Compound	System	Theory	Interatomic distance between the reacting carbon and hydrogen atoms at the transition state [angstrom]	Interatomic distance between the reacting hydrogen and ruthenium atoms at the transition state [angstrom]	Interatomic distance between the reacting carbon and ruthenium atoms at the transition state [angstrom]
bare Ru(0001) surface	reaction Ti(NMe2)4 → C8H23N4Ti* + H* (by C-H scission; Ti(NMe2)4 = tetrakis(dimethylamido)titanium) at a full inhibitor layer of acetylacetone (enol) (bound by Hacac → C5H7O2* + ½ H2; 2.5 per nm²), less one molecule per cell,, 1.57 nm² cell	r2SCAN+rVV10	1.70	1.75	2.57